Computed values

Formula	Symmetry	Case	Functional	Remark	Formation energy per atom [eV atom⁻¹]
Ge1 Pb5 Se6	P6̄2m, no. 189	-	r²SCAN	-	-0.47
Al3 Fe4 Hf4 In1 Ir2 Rh2	Fmm2, no. 42	-	PET-OMat-S (machine-learned potential)	-	-0.64
Hf-Rh-Cu compound Hf₅Rh₄Cu	P4/mmm, no. 123	-	vdW-DF3-opt2	doubtful: it includes the strain energy of another functional's geometry	-0.73
Ni-Al compound Ni₂Al₅	C2/c, no. 15	-	PET-OMat-S (machine-learned potential)	-	-0.41
La-Ag-Zn compound LaAg₅Zn₇	C2, no. 5	-	r²SCAN	-	-0.09
S1 Sb4 Se7 Si1	R3m, no. 160	-	GGA-PBEsol	-	-0.28
Cu21 Ge1 Si2	Immm, no. 71	-	GGA-PBEsol	-	-0.05
Pt3SeS5	Cm	sheet, 1 layer	r2SCAN+D3(BJ)	-	-0.41